Calculated properties

Crystal & Case & Functional & Remark & Reaction enthalpy at 298 K [kJ/mol] \\
\hline
the gas-phase reaction RuCp(allyl)(CO) + NH3 → Ru(allyl)(NH2)(CO) + CpH & - & ωB97M(2)//PBE0-D3(BJ) & not checked against measurements & 250.9 \\
ligand redistribution SiBr₄(g) + SiH₃N(CH₃)₂(g) → SiBr₃N(CH₃)₂(g) + SiH₃Br(g) & - & CCSD(T)//ωB97X-D3(BJ) & not checked against measurements & -38.0 \\
gas-phase reaction Hf(CH3O)(MeCp)2(CH3) + cyclo[NHSiH2NHSiH2] → Hf(cyclo[NSiH2NHSiH2])(MeCp)2(CH3) + CH3OH & second reactant: a molecular model of a silazane ring of two Si; surface modeled: silicon nitride & PBE0-D3(BJ)//ωB97X-D3(BJ) & not checked against measurements; a structure keeps a stray imaginary mode & 28.1 \\
the gas-phase ligand exchange Pt(MeCp)(CH3)3 + AlCl3 → Pt(MeCp)(CH3)2Cl + Al(CH3)Cl2 & - & r2SCAN-D4//ωB97X-D3(BJ) & not checked against measurements & 62.2 \\
gas-phase reaction Ru(Me-amd)2(CO)2 + NH3 → Ru(NH2)(Me-amd)(CO)2 + HMe-amd & Me-amd: N,N'-dimethylacetamidinato & ωB97M(2)//PBE0-D3(BJ) & not checked against measurements & 130.5 \\
the gas-phase insertion SiCl4 + SiF2 → SiCl3SiClF2 & - & CCSD(T)//ωB97X-D3(BJ) & - & -131.6 \\
gas-phase reaction AgEt → AgH + C2H4 & - & r2SCAN-D4//PBE0-D3(BJ) & not checked against measurements & 96.5 \\
gas-phase protolysis WH2Cp2 + HI → WH2CpI + CpH & - & PW6B95-D3(BJ)//ωB97X-D3(BJ) & the same calculation in ωB97M-V missed its lab check on transition metals' reaction enthalpies & 134.4 \\
the gas-phase reaction IrF3 + H2 → IrHF2 + HF & - & r2SCAN-D4//PBE0-D3(BJ) & not checked against measurements & -92.6 \\
the gas-phase reaction Al(acac)(CH3)2 → Al(CH3C(O)CHC(CH2)O)(CH3) + CH4 & acac: acetylacetonate & CCSD(T)//PBE0-D3(BJ) & the same calculation in ωB97M-V missed its lab check & 83.0 \\
gas-phase reaction Ti(CH3)Cl3 → TiCl3 + CH3 & - & rev-vdW-DF2//PBE0-D3(BJ) & - & 251.5 \\
gas-phase reaction CH3CH(CH3)NCHCHO → CH3CHCH2 + NHCHCHO & - & CCSD(T)//PBE0-D3(BJ) & not checked against measurements & 94.2 \\
gas-phase oxidative addition Ru(dmbd)(CO)2 + SiH4 → RuH(SiH3)(dmbd)(CO)2 & dmbd: 2,3-dimethylbutadiene & PBE0-D3(BJ)//ωB97X-D3(BJ) & the same calculation in ωB97M-V missed its lab check on transition metals' reaction enthalpies; the bond is only partly broken in the product & -112.9 \\
the gas-phase reaction Te(OEt)2 + H2O → Te(OH)(OEt) + EtOH & - & r2SCAN-D4//PBE0-D3(BJ) & not checked against measurements & 11.1 \\
the gas-phase ligand exchange WOF4 + Zn(C2H5)2 → WO(C2H5)F3 + Zn(C2H5)F & - & PBE0-D3(BJ)//ωB97X-D3(BJ) & not checked against measurements & 8.6 \\
gas-phase reaction InEt2(hmds) + NH3 → InEt(NH2)(hmds) + C2H6 & hmds: bis(trimethylsilyl)amido & CCSD(T)//PBE0-D3(BJ) & not checked against measurements & -37.8 \\